Q: What does HSE06 give for tetragonal Cu2Ca2Sr (P4/mbm)?
A: The N(E) within ~0.4 eV of E_F is 0.589 states/eV per atom.

Task: estimate the r2SCAN result for germanium replacing aluminum (Ge_Al) in tetragonal AlGaHgTe4 (I-4) (1 in 5).
Answer: total spin magnetic moment of the cell 1 Bohr magnetons and largest local spin magnetic moment μ_spin 0.111 Bohr magnetons

Q: What does HSE06 give for Sn substituting for Si in K2NiF4-type Ca2SiO4 (I4/mmm) (1 in 9)?
A: The a is 3.615 Å, the length of lattice vector c is 11.66 Å, the average distance from the impurity site to the 6 nearest atoms is 1.976 Å and the volumetric strain based on volume per atom is 3.084 %.

Task: estimate the r2SCAN result for the tetragonal WTi2Si2 (101) surface (P4/mbm) (10.6 Å film).
Answer: N(E) within ~0.2 eV of E_F 0.493 states/eV per atom

Q: What does r2SCAN give for phosphorus replacing bismuth (P_Bi) in rhombohedral Bi2AuPd3Sb6 (R-3) (1 in 8)?
A: The a is 9.402 Å, the length of lattice vector c is 11.29 Å, the average distance from the impurity site to the 4 nearest atoms is 2.548 Å and the volumetric strain based on volume per atom is -1.398 %.

Task: estimate the HSE06+BSE result for tetragonal TiZr2HfSi4O16 (P-4m2).
Answer: binding energy of the lowest Q = 0 exciton 0.866 eV, lowest bright exciton energy 3.679 eV, absorption edge at α = 10 μm⁻¹ 3.787 eV, optical reflectivity at a wavelength of 589 nm 12.69 % and optical constant n at 589 nm 2.107

Q: What does PBEsol give for a neutral oxygen vacancy (V_O) (next to 1 Ir and 1 W) in orthorhombic WIrO5 (Amm2) (28-atom cell, from the pure elements)?
A: The formation energy is 3.6 eV.

Q: What does r2SCAN+rVV10 give for zinc replacing indium (Zn_In) in B1 InN (1 in 16)?
A: The substitution energy is 1.3 eV.